DFT results

the gas-phase protolysis Ti(OH)2I2 + H2O → Ti(OH)3I + HI; PW6B95-D3(BJ)//ωB97X-D3(BJ) (remark: the same calculation in ωB97M-V missed its lab check on transition metals' reaction enthalpies); heat of reaction ΔH at 298 K: 12.6 kJ mol⁻¹
the gas-phase ligand exchange GeCl(CH3)3 + Al(CH3)3 → Ge(CH3)4 + Al(CH3)2Cl; ωB97M-V//ωB97X-D3(BJ) (remark: not checked against measurements); heat of reaction ΔH at 298 K: -65.0 kJ mol⁻¹; reaction Gibbs free energy (T = 100 °C, p = 1 bar): -61.6 kJ mol⁻¹; reaction Gibbs free energy (T = 200 °C, p = 1 bar): -61.0 kJ mol⁻¹; reaction Gibbs free energy (T = 300 °C, p = 1 bar): -60.4 kJ mol⁻¹; reaction Gibbs free energy (T = 400 °C, p = 1 bar): -59.8 kJ mol⁻¹
gas-phase oxidative addition Rh(EtCp)(CO) + CH3OH → RhH(CH3O)(EtCp)(CO); ωB97M-V//ωB97X-D3(BJ) (remark: this method missed its lab check on transition metals' reaction enthalpies); heat of reaction ΔH at 298 K: -56.9 kJ mol⁻¹; reaction Gibbs free energy (T = 100 °C, p = 1 bar): 10.0 kJ mol⁻¹; reaction Gibbs free energy (T = 200 °C, p = 1 bar): 28.5 kJ mol⁻¹; reaction Gibbs free energy (T = 300 °C, p = 1 bar): 47.0 kJ mol⁻¹; reaction Gibbs free energy (T = 400 °C, p = 1 bar): 65.4 kJ mol⁻¹
gas-phase proton-transfer reaction Rh(CH3O)Cl2 + CH3OH → Rh(CH3O)2Cl + HCl; PBE0-D3(BJ)//ωB97X-D3(BJ) (remark: the same calculation in ωB97M-V missed its lab check on transition metals' reaction enthalpies); heat of reaction ΔH at 298 K: 29.4 kJ mol⁻¹